With RPBE//r2SCAN+rVV10, we obtain for the etch step Cl2(g) → Cl (on a further Ge) + Cl (on a further Ge), with the surface's Ge-Ge and Ge-Ge parted, and Ge-H formed (the first reaction of Cl2 near the Ge-Ge back bond of (*Ge)GeCl3; once the site has reacted with 2 HCl) on Ge(111) with a single hydrogen atom chemisorbed on each first-layer germanium atom (1.25 nm² cell) (remark: not checked against measurements) an energy change on adsorption of the intact reactant (negative if bound) of 0.28 eV and a reaction energy from separated reactants to product of -0.28 eV.
With RPBE//r2SCAN+rVV10, we obtain for the reaction O-H* + Si(OMe)4 → O-Si(OMe)3* + MeOH (first ligand exchange) on hydroxylated Al2O3(0001) of the α phase, with 15.3 bridging OH groups per nm² (1.37 nm² cell) (remark: not checked against measurements) an energy change on reactant adsorption (adsorbed minus separated) of 0.43 eV, an E(separated products) − E(separated reactants) of 0.56 eV, a ΔE_rxn (separated reactants → separated products, best site found) of 0.42 eV, a reaction energy ΔEr before product desorption, referenced to the separated reactants of 0.38 eV and an E_des of the gas-phase product of 0.18 eV.
Calculations on the reaction AlMe2Cl → AlMeCl* + Me* (dissociative adsorption) on bare m-HfO2(-111) (1.31 nm² cell) with r2SCAN+rVV10 (remark: not checked against measurements) yield an energy change on reactant adsorption (adsorbed minus separated) of -2.98 eV and a reaction energy from the separated reactants to the product, at the best site found of -2.57 eV.
Calculations on the reaction O-H* + Zr(OMe)4 → O-Zr(OMe)3* + MeOH (first ligand exchange) on hydroxylated monoclinic ZrO2(-111), with 4.5 bridging OH per nm² (1.33 nm² cell) with r2SCAN+rVV10 (remark: not checked against measurements; includes a rearrangement of the surface) yield an energy change on reactant adsorption (adsorbed minus separated) of -4.09 eV.
Calculations on the etch step (*O)2SiF2 + H2O(g) → (*O)SiF2(OH) + *OH (H2O breaking the Si-O back bond; once the site has reacted with 1 HF) on α-cristobalite SiO2(101) with 4.9 × 10¹⁴ NH2 cm⁻² (1.63 nm² cell) with HSE06-D3(BJ)//r2SCAN+rVV10 with a ωB97M-V cluster correction (remark: not checked against measurements; the surface is metastable, as it has a lower form) yield an energy change on adsorption of the intact reactant (negative if bound) of -0.44 eV and a reaction energy from separated reactants to product of 0.11 eV.
Calculations on the ligand transfer F* + SiBr4 → Br* + SiFBr3, which hands Br to a top Hf atom (originally bonded to 6 F) on amorphous HfF4 (a-HfF4) (1.39 nm² cell) with ωB97M-V//r2SCAN+rVV10 (remark: not checked against measurements; one site of one small amorphous model) yield an energy of adsorption before the reaction step (negative if bound) of -0.67 eV, an E_rxn, isolated reactants to isolated products of -0.37 eV, a ΔE from separated reactants to adsorbed products, prior to desorption of -0.87 eV and a desorption energy of the volatile product of 0.50 eV.
With HSE06-D3(BJ)//r2SCAN+rVV10, we obtain for the ligand transfer F* + Si(CH3)3(OCH3) → OCH3* + SiF(CH3)3, which hands OCH3 to a top Li atom (originally bonded to 5 F) on LiF(100) slab (1.18 nm² cell) (remark: not checked against measurements) an energy of adsorption before the reaction step (negative if bound) of -0.77 eV and a reaction energy with the surface in its lowest-energy configuration found, separated reactants to separated products of 0.38 eV.
Calculations on the etch step (*Ge)GeF3 + HF(g) → *GeH + GeF4(g) (HF breaking the last Ge-Ge back bond; once the site has reacted with 2 F2) on Si0.5Ge0.5(100)-(2×1), with one F on each dimer atom (1.22 nm² cell) with rev-vdW-DF2//r2SCAN+rVV10 (remark: not checked against measurements; one random arrangement of the alloy) yield an energy of adsorption before the reaction step (negative if bound) of -0.39 eV, an E_rxn, isolated reactants to isolated products of 0.44 eV, a ΔE from separated reactants to adsorbed products, prior to desorption of 0.09 eV and a desorption energy of the volatile product of 0.35 eV.
Calculations on the reaction Ga(C2H5)3(g) → Ga(C2H5)2* + C2H5* (dissociative adsorption; Ga(C2H5)2 goes to the P atom and C2H5 to the In atom) at two top atoms that face each other across a trough (bare In and bare P) on clean InP (110) facet (1.47 nm² cell) with r2SCAN+rVV10 (remark: not checked against measurements) yield an energy of adsorption before reaction, with negative values for bound states of -1.55 eV and a reaction energy relative to the separated reactants of -1.50 eV.
With r2SCAN+rVV10, we obtain for the ligand transfer F* + SiFCl3 → Cl* + SiF2Cl2, which hands Cl to a top Zn atom (originally bonded to 4 F and 1 O) on (10-10) surface of fluorinated wurtzite-type ZnO, 11.9 F atoms/nm² (1.34 nm² cell) (remark: not checked against measurements; the surface is metastable, as it has a lower form) an energy of adsorption before the reaction step (negative if bound) of -0.55 eV, an E_rxn, isolated reactants to isolated products of -1.09 eV, a ΔE from separated reactants to adsorbed products, prior to desorption of -1.62 eV and a desorption energy of the volatile product of 0.53 eV.
With HSE06-D3(BJ)//r2SCAN+rVV10 with a ωB97M-V cluster correction, we obtain for the reaction Si-H* + InCl3 → Si-InCl2* + HCl (ligand exchange on a hydrogen-ended surface) on 2×1-reconstructed Si(100) surface with each dimer atom capped by a single hydrogen atom (1.18 nm² cell) (remark: not checked against measurements) an energy change on reactant adsorption (adsorbed minus separated) of -0.81 eV.
Calculations on the reaction N-SiH3* + N2H4 → N-SiH2(NHNH2)* + H2 (co-reactant's ligand exchange; following N-H* + SiH3(NiPr2) → N-SiH3* + HNiPr2; the grafted Si is bonded to one NH of the surface) on β-Si3N4(0001) with 6.0 NH2 and 6.0 NH per nm² (1.50 nm² cell) with HSE06-D3(BJ)//r2SCAN+rVV10 (remark: not checked against measurements) yield an energy change on reactant adsorption (adsorbed minus separated) of -0.44 eV, an E(separated products) − E(separated reactants) of -0.36 eV, a ΔE_rxn (separated reactants → separated products, best site found) of -0.54 eV, a reaction energy ΔEr before product desorption, referenced to the separated reactants of -0.44 eV and an E_des of the gas-phase product of 0.08 eV.
With rev-vdW-DF2//r2SCAN+rVV10, we obtain for the etch step (*N)(*O)2SiF + HF(g) → (*N)(*O)SiF2 + *OH (HF breaking the Si-O back bond, with a neighbouring group of the surface as the proton's relay) on amorphous Si2N2O with 1.7 NH2, 3.4 OH and 3.4 NH per nm² (at the Si that starts bonded to F at 1.59, O at 1.62, O at 1.62 and N at 1.70 Å, whose 1.62 Å bond breaks, 1.18 nm² cell) (remark: not checked against measurements; one patch of a glass that a learned potential made; one site of one small amorphous model; the surface is metastable, as it has a lower form) an energy change on adsorption of the intact reactant (negative if bound) of -0.79 eV and a reaction energy from separated reactants to product at the most favorable site found of -0.40 eV.
Calculations on the ligand transfer F* + In(CH3)3 → CH3* + InF(CH3)2, which hands CH3 to a top Sc atom (originally bonded to 5 F) on ScF3(100) at its fivefold site (1.62 nm² cell) with r2SCAN+rVV10 (remark: not checked against measurements) yield an energy of adsorption before the reaction step (negative if bound) of -1.66 eV and a reaction energy with the surface in its lowest-energy configuration found, separated reactants to separated products of 1.50 eV.
Calculations on the etch step *Al + *NH2 + HCl(g) → *Al-Cl + NH3(g) (HCl turning NH2 into NH3; once the site has reacted with 1 HCl) on AlN(10-10) facet whose top Al atoms each carry one NH2 and whose top N atoms each carry one H (0.93 nm² cell) with RPBE//r2SCAN+rVV10 (remark: not checked against measurements) yield an energy change on adsorption of the intact reactant (negative if bound) of -0.01 eV.
Calculations on the reaction PH3(g) + CH3* → PH2* + CH4(g) (exchange with a surface group; the molecule's H atom bonds to the surface group's C atom, and the rest of the molecule stays on the surface) at a surface Ga atom on otherwise clean GaAs(111)A-2×2 (a neighbouring As bears H, 1.66 nm² cell) with HSE06-D3(BJ)//r2SCAN+rVV10 (remark: not checked against measurements) yield an energy of adsorption before reaction, with negative values for bound states of -0.76 eV, an energy of reaction between isolated reactants and isolated products of -0.84 eV, an energy of the adsorbed products relative to the separated reactants, before desorption of -1.04 eV and a desorption energy of the gas-phase product of 0.21 eV.
Calculations on the ligand transfer O* + BF3 → O-BF2* + F*, which hands F to a top Ti atom (originally bonded to 5 O) on (110)-oriented rutile TiO2 with a bare surface (1.15 nm² cell) with RPBE//r2SCAN+rVV10 (remark: not checked against measurements; sensitive to the slab's thickness) yield an energy of adsorption before the reaction step (negative if bound) of 0.21 eV, a reaction energy from the separated reactants to the product of -0.57 eV and a reaction energy from the separated reactants to the product, at the best site found of -0.50 eV.
Calculations on the reaction O-H* + Y(MeCp)3 → O-Y(MeCp)2* + MeCpH (first ligand exchange) on hydroxylated bixbyite Y2O3(111), with 3.1 bridging OH per nm² (1.94 nm² cell) with rev-vdW-DF2//r2SCAN+rVV10 (remark: not checked against measurements) yield an energy of adsorption before reaction, with negative values for bound states of -1.30 eV, an energy of reaction between isolated reactants and isolated products of -0.11 eV, a reaction energy ΔE, separated reactants → separated products, at the most favorable site found of -0.87 eV, an energy of the adsorbed products relative to the separated reactants, before desorption of -0.92 eV and a desorption energy of the gas-phase product of 0.81 eV.
With RPBE//r2SCAN+rVV10, we obtain for the reaction PH3(g) → PH2* + H* (dissociative adsorption; PH2 goes to the In atom and H to the Sb atom) at two bonded surface atoms (bare In and bare Sb) on clean InSb (110) facet (1.80 nm² cell) (remark: not checked against measurements) an energy of adsorption before reaction, with negative values for bound states of -0.13 eV and a reaction energy relative to the separated reactants of 0.24 eV.
Calculations on the reaction S-H* + InMe3 → S-InMe2* + CH4 (first ligand exchange) on sphalerite-type ZnS(110) carrying one H2S per surface Zn atom, one in three dissociated to SH and H (1.22 nm² cell) with ωB97M-V//r2SCAN+rVV10 (remark: not checked against measurements) yield an energy of adsorption before reaction, with negative values for bound states of -0.96 eV, an energy of reaction between isolated reactants and isolated products of -2.66 eV, an energy of the adsorbed products relative to the separated reactants, before desorption of -2.87 eV and a desorption energy of the gas-phase product of 0.21 eV.
Calculations on the ligand transfer F* + SOCl2 → Cl* + SOFCl, which hands Cl to a top Al atom (originally bonded to 5 F) on α-AlF3(01-12) at its fivefold site (1.92 nm² cell) with r2SCAN+rVV10 (remark: not checked against measurements) yield an energy of adsorption before the reaction step (negative if bound) of -1.51 eV and a ΔE from separated reactants to adsorbed products, prior to desorption of -0.08 eV.
With HSE06-D3(BJ)//r2SCAN+rVV10, we obtain for the etch step *Sn + *OH + HF(g) → *Sn-F + H2O(g) (HF turning OH into H2O) on hydroxylated rutile SnO2(110), with 4.7 terminal OH and 4.7 bridging OH per nm² (1.29 nm² cell) (remark: not checked against measurements; sensitive to the slab's thickness) an energy change on adsorption of the intact reactant (negative if bound) of -0.70 eV, an E(separated products) − E(separated reactants) of -0.17 eV and a reaction energy ΔE at the most favourable site found (isolated reactants to isolated products) of -0.17 eV.
With RPBE//r2SCAN+rVV10, we obtain for the etch step (*C)3Si• + CH3F(g) → (*C)3SiF + CH3(g) (the dangling bond taking F from CH3F) on hydrogen-terminated 4H-SiC(0001) with one Si-H bond per top-layer Si atom (0.98 nm² cell) (remark: not checked against measurements; on the hexagonally stacked one of this polytype's two terraces) an energy change on adsorption of the intact reactant (negative if bound) of 0.03 eV, an E(separated products) − E(separated reactants) of -1.41 eV, a reaction energy before product desorption (relative to isolated reactants) of -1.40 eV and a desorption energy E_des of the volatile product of -0.01 eV.
Calculations on the reaction H2S(g) → SH* + H* (dissociative adsorption; SH goes to the Ga atom and H to the P atom) at the two atoms of one dimer (bare Ga and bare P) on clean GaP(001)-(2×4) mixed-dimer reconstruction (2.36 nm² cell) with HSE06-D3(BJ)//r2SCAN+rVV10 (remark: not checked against measurements) yield an energy change on reactant adsorption (adsorbed minus separated) of -0.61 eV and a reaction energy relative to the separated reactants of -1.35 eV.